First-principles data

Within HSE06, SrSnTi2O6 (R3) is found to have a mean atomic volume of 14.5 Å³/atom.

Pd$_{15}$Nb$_2$HfSi$_3$ (Cmmm, orthorhombic) (+0.8% uniaxial strain along [010]) was studied in PBEsol, where its mean atomic volume equals 15.1 Å³/atom.

MnAuAg (I4mm) was studied in rSCAN, where its net magnetic moment μ equals 1.38 Bohr magnetons per atom.

Within GW (G0W0 from PBEsol), Al$_3$GaBP$_5$ (R3m, rhombohedral) is found to have a calculated electronic band gap of 1.78 eV.

Within PBEsol, Ru5Ni3 (Im-3m) is found to have an E$_{form}$ of 0.39 eV/atom.

zincblende BeS (-0.75% biaxial strain in the (111) plane) was studied in HSE06, where its mean atomic volume equals 14.1 Å³/atom.

PdFe$_5$Mn$_2$ (Imm2, orthorhombic) was studied in PBEsol+DMFT (remark: not the ground state), where its maximum PM-phase persistent d-shell moment equals 1.453 μ_B, its largest instantaneous d-shell magnetic moment equals 2.243 μ_B and its ratio of the quasiparticle effective mass to the band mass equals 2.018.

NiTa$_2$As (P2$_1$/m, monoclinic) (+2% biaxial strain in the (100) plane) was studied in PBEsol, where its calculated electronic band gap equals 0.00 eV.

Within rMS-RPBEl, CoCaSb$_2$ (P4/nmm, tetragonal) is found to have a net magnetic moment μ of 0.16 Bohr magnetons per atom.

Sc3Al (Pm-3m) (on the lattice of Sc3Sn) was studied in HSEsol, where its bulk modulus B equals 59 GPa.

ZnRuY$_2$C (P4/mmm, tetragonal) was studied in PBEsol (remark: without LO-TO splitting), where its highest optical phonon frequency at Γ equals 731 cm-1.

Within PBEsol, USSe (Pnma, orthorhombic) (+0.5% uniaxial strain along [100]) is found to have a density of states N(E) averaged over approximately E$_F$ ± 0.4 eV of 1.927 states/eV per atom, a DOS spin polarization near E$_F$ of 91.86 %, a maximum site-projected spin moment of 1.792 μ_B, an energy relative to the unstrained structure of 0.200 meV per atom and a longitudinal stress in uniaxial tension (+) or compression (−) of 0.492 GPa.

Within r2SCAN, TiAlO3 (Pnma) is found to have a net magnetic moment μ of 0.20 Bohr magnetons per atom.

PtGdPO (P4/nmm, tetragonal) was studied in LDA (VWN), where its net magnetic moment μ equals 1.73 Bohr magnetons per atom.

Sn$_2$SiSSe$_5$ (P3m1, trigonal) was studied in rVV10, where its mean atomic volume equals 24.8 Å³/atom.

TiMoCo8Al2 (P3m1) was studied in r2SCAN (remark: doubtful; without LO-TO splitting), where its highest optical phonon frequency at Γ equals 384 cm-1.

CV2 (P-3m1) was studied in r2SCAN, where its Debye temperature derived from elastic moduli equals 671.1 K. In the lab, CV2 (phase not stated) shows a Debye temperature of 490 K (calorimetric, low-temperature specific heat).

SnAuSb (P4$_2$22, tetragonal) was studied in PBEsol, where its mean atomic volume equals 25.3 Å³/atom.

Mo2B (P-31m) was studied in r2SCAN, where its E$_{form}$ equals -0.13 eV/atom. Experimentally, Mo2B (I4/mcm) has a formation enthalpy of -25.5 kcal/mol (298 K).

Within HSE06+D3, Ga$_2$Te$_2$ClBr (Cm, monoclinic) is found to have an average distance from the Ga site to its first coordination shell of 2.228 angstrom.

Within MS2, CuPtPTe$_2$ (Cmc2$_1$, orthorhombic) is found to have a calculated electronic band gap of 0.00 eV.

Sr2CdPBi (P21/m) was studied in PBEsol, where its lowest zone-center optical phonon frequency (negative if imaginary) equals 28.35 cm-1.

Within GW (G0W0 from r²SCAN), Nb$_3$Ba$_4$LiO$_{12}$ (Im$\bar{3}$m, cubic) is found to have a calculated electronic band gap of 4.15 eV.

HfCu$_2$P$_2$ (P$\bar{3}$m1, trigonal) (-1% biaxial strain in the (0001) plane) was studied in PET-OMAD-S (machine-learned potential), where its lowest zone-center optical phonon frequency (negative if imaginary) equals 109.5 cm-1.